First-principles data

At the r²SCAN+D3(BJ) level, Ti2Sn3S5Se5 in Cm shows a shortest Ti nearest-neighbour distance of 2.333 Å and a maximum distance from Ti to its first-shell neighbors of 2.705 Å.

According to r²SCAN, monoclinic TaTiW4 in C2/m has a shortest Ti nearest-neighbour distance of 2.790 Å and a maximum distance from Ti to its first-shell neighbors of 2.796 Å.

According to r²SCAN, Ti4Co2AgIn4 in P2/m has a shortest Ti nearest-neighbour distance of 2.402 Å and a maximum distance from Ti to its first-shell neighbors of 2.543 Å.

According to r²SCAN, monoclinic TiNb4N5 in C2/m has a shortest Ti nearest-neighbour distance of 2.094 Å and a maximum distance from Ti to its first-shell neighbors of 2.116 Å.

At the r²SCAN+D3(BJ) level, trigonal ordered Hf0.5Ti0.5Br3 in P-31m (+1.5% biaxial strain in the (11-20) plane) (remark: doubtful: the run may have ended in a false, metastable or unconverged electronic or spin state) shows a shortest Ti nearest-neighbour distance of 2.608 Å and a maximum distance from Ti to its first-shell neighbors of 2.611 Å.

According to r²SCAN, monoclinic Ba2SrTi3O9 in Cm has a shortest Ti nearest-neighbour distance of 1.884 Å and a maximum distance from Ti to its first-shell neighbors of 2.126 Å.